Simulation summary

missing oxygen atom with 2 added fluorine atoms near the interface of o-Hf0.5Zr0.5O2(100) on a-Al2O3, 0.7 Å from interface 1 on the amorphous Al2O3 side; HSE06 (remark: one site in one model; a metastable level; involves a charge at which the stack's own anions bond to each other; this method missed its lab check); transition level above valence band of orthorhombic Hf0.5Zr0.5O2 (+2/+1) 1.74 eV